Computed values

A sheet of SSeW (P3m1, no. 156) (2 layers) was studied in GGA-PBE (remark: doubtful), where its CBM depth below vacuum equals 4.68 eV. A sheet of 2H-CdI2 (1 layer) was studied in MS2, where its CBM depth below vacuum equals 3.73 eV.